Simulation summary

C9H5N [P-1, #2], at 1 GPa by SCC-DFTB+LJ (tight binding) => calculated smallest valence-to-conduction band gap at the same k-point 3.646 eV